{"compound": "a free-standing (001) film of 6 cation layers cut from polar orthorhombic (Pca21) HfO2", "system": "polar axis c, with 2 HF taken up on each face per 26 Å² cell, faces named by its polarization as cut", "method": "r²SCAN+rVV10", "remark": "not checked against measurements; the film left that phase as it relaxed, and what it became depends on the search", "half the slab's total excess 2D stress along the 5.01 Å lattice vector (tensile positive) [N/m]": -6.71, "excess stress per surface transverse to the 5.01 Å cell edge (positive values tensile) [N/m]": -6.81, "absolute excess shear stress per surface along the 5.01 Å lattice vector [N/m]": 0.03}